{"formula": "clean silver (111) surface", "case": "ordered monolayer of the thiol C12H26S (R-SH → RS* + ½ H2, R = dodecyl), grafting density 4.63 molecules/nm², 1 per simulation cell", "xc": "rev-vdW-DF2", "remark": "without the metal adatoms that real thiolates bind", "number of gauche dihedrals in the tail chains [per cell]": 0, "mean count of surface attachment bonds [per molecule]": 2, "mean bond length between adsorbate S and surface Ag [Å]": 2.52}
{"formula": "pristine (-111) facet of monoclinic-phase HfO2", "case": "ordered monolayer of the alcohol C12H26O (R-OH → RO* + H*, R = dodecyl, H* on a surface anion), grafting density 2.29 molecules/nm², 1 per simulation cell", "xc": "rev-vdW-DF2", "number of gauche dihedrals in the tail chains [per cell]": 0, "mean count of surface attachment bonds [per molecule]": 1, "distance from the adsorbed molecule's O to the surface Hf it is bonded to [Å]": 2.02}
{"formula": "clean tungsten (110) surface", "case": "ordered monolayer of the amine C10H6F17N (R-NH2 → RNH2*, R = 1H,1H,2H,2H-perfluorodecyl), grafting density 2.36 molecules/nm², 1 per simulation cell", "xc": "rev-vdW-DF2", "number of gauche dihedrals in the tail chains [per cell]": 0, "mean count of surface attachment bonds [per molecule]": 1, "distance from the adsorbed molecule's N to the surface W it is bonded to [Å]": 2.31}
{"formula": "clean copper (111) surface", "case": "ordered monolayer of the sulfonic acid C4H10O3S (R-SO3H → RSO3* + ½ H2, R = butyl), grafting density 3.64 molecules/nm², 1 per simulation cell", "xc": "rev-vdW-DF2", "number of gauche dihedrals in the tail chains [per cell]": 0, "mean count of surface attachment bonds [per molecule]": 2, "mean bond length between adsorbate O and surface Cu [Å]": 2.01}
{"formula": "hydroxylated α-Al2O3(0001) slab with 15.3 bridging OH per nm² of surface", "case": "ordered monolayer of the silanetriol C4H12O3Si (O-H* + R-Si(OH)3 → O-Si(OH)2R* + H2O, R = butyl), grafting density 5.11 molecules/nm², 1 per simulation cell", "xc": "rev-vdW-DF2", "remark": "the silanes aren't cross-linked", "number of gauche dihedrals in the tail chains [per cell]": 0, "mean count of surface attachment bonds [per molecule]": 1, "distance from the adsorbed molecule's Si to the surface O it is bonded to [Å]": 1.66}
{"formula": "α-cristobalite SiO2(101) (4.9 single silanols/nm²)", "case": "ordered monolayer of the silanetriol C12H25F3O3Si (O-H* + R-Si(OH)3 → O-Si(OH)2R* + H2O, R = 12,12,12-trifluorododecyl), grafting density 2.45 molecules/nm², 1 per simulation cell", "xc": "rev-vdW-DF2", "remark": "the silanes aren't cross-linked", "number of gauche dihedrals in the tail chains [per cell]": 0, "mean count of surface attachment bonds [per molecule]": 1, "distance from the adsorbed molecule's Si to the surface O it is bonded to [Å]": 1.66}
{"formula": "pristine TiN(100)", "case": "ordered monolayer of the thiol C8H18S (R-SH → RS* + ½ H2, R = octyl), grafting density 3.2 molecules/nm², 2 per simulation cell", "xc": "rev-vdW-DF2", "number of gauche dihedrals in the tail chains [per cell]": 0, "mean count of surface attachment bonds [per molecule]": 1.5, "mean bond length between adsorbate S and surface Ti [Å]": 2.54}
{"formula": "bare (101) surface of anatase TiO2", "case": "ordered monolayer of the phosphonic acid C10H6F17O3P (R-PO(OH)2 → RPO3H* + H*, R = 1H,1H,2H,2H-perfluorodecyl, H* on a surface anion), grafting density 2.07 molecules/nm², 2 per simulation cell", "xc": "rev-vdW-DF2", "number of gauche dihedrals in the tail chains [per cell]": 0, "mean count of surface attachment bonds [per molecule]": 2, "mean bond length between adsorbate O and surface Ti [Å]": 2.02}
{"formula": "bare Ru(0001)", "case": "ordered monolayer of the thiol C4H10S (R-SH → RS* + ½ H2, R = butyl), 3.97 molecules per nm², 1 per cell", "xc": "rev-vdW-DF2", "number of gauche dihedrals in the tail chains [per cell]": 0, "mean count of surface attachment bonds [per molecule]": 2, "mean bond length between adsorbate S and surface Ru [Å]": 2.35}
{"formula": "bare Ta(110)", "case": "ordered monolayer of the phosphonic acid C4H11O3P (R-PO(OH)2 → RPO3H* + ½ H2, R = butyl), 5.21 molecules per nm², 2 per cell", "xc": "rev-vdW-DF2", "remark": "a proton has passed between the heads, so the equation gives their average form", "number of gauche dihedrals in the tail chains [per cell]": 0, "mean count of surface attachment bonds [per molecule]": 2, "mean bond length between adsorbate O and surface Ta [Å]": 2.15}
{"formula": "clean cobalt (0001) surface", "case": "ordered monolayer of the thiol C12H23F3S (R-SH → RS* + ½ H2, R = 12,12,12-trifluorododecyl), grafting density 3.81 molecules/nm², 1 per simulation cell", "xc": "rev-vdW-DF2", "number of gauche dihedrals in the tail chains [per cell]": 0, "mean count of surface attachment bonds [per molecule]": 3, "mean bond length between adsorbate S and surface Co [Å]": 2.23}
{"formula": "pristine (001) facet of monoclinic-phase WO3", "case": "ordered monolayer of the carboxylic acid C19H38O2 (R-COOH → RCOO* + H*, R = octadecyl, H* on a surface anion), grafting density 3.69 molecules/nm², 2 per simulation cell", "xc": "rev-vdW-DF2", "remark": "protons moved, so the layer isn't quite the equation's product", "number of gauche dihedrals in the tail chains [per cell]": 0, "mean count of surface attachment bonds [per molecule]": 1, "mean bond length between adsorbate O and surface W [Å]": 2.23}
{"formula": "clean molybdenum (110) surface", "case": "ordered monolayer of the carboxylic acid C9H18O2 (R-COOH → RCOO* + ½ H2, R = octyl), grafting density 4.77 molecules/nm², 1 per simulation cell", "xc": "rev-vdW-DF2", "remark": "a carboxylate has bent over, and binds through its carbon too", "number of gauche dihedrals in the tail chains [per cell]": 0, "mean count of surface attachment bonds [per molecule]": 6, "mean bond length between adsorbate O and surface Mo [Å]": 2.17, "mean bond length between adsorbate C and surface Mo [Å]": 2.46}
{"formula": "bare rutile SnO2(110)", "case": "ordered monolayer of the phosphonic acid C18H39O3P (R-PO(OH)2 → RPO3H* + H*, R = octadecyl, H* on a surface anion), grafting density 4.66 molecules/nm², 2 per simulation cell", "xc": "rev-vdW-DF2", "remark": "sensitive to the slab's thickness; not every molecule is bonded to the surface; protons moved, so the layer isn't quite the equation's product", "number of gauche dihedrals in the tail chains [per cell]": 0, "mean count of surface attachment bonds [per molecule]": 1, "mean bond length between adsorbate O and surface Sn [Å]": 2.12}
{"formula": "bare wurtzite ZnO(10-10)", "case": "ordered monolayer of the phosphonic acid C18H39O3P (R-PO(OH)2 → RPO3H* + H*, R = octadecyl, H* on a surface anion), grafting density 2.39 molecules/nm², 2 per simulation cell", "xc": "rev-vdW-DF2", "remark": "protons moved, so the layer isn't quite the equation's product", "number of gauche dihedrals in the tail chains [per cell]": 0, "mean count of surface attachment bonds [per molecule]": 2, "mean bond length between adsorbate O and surface Zn [Å]": 1.95}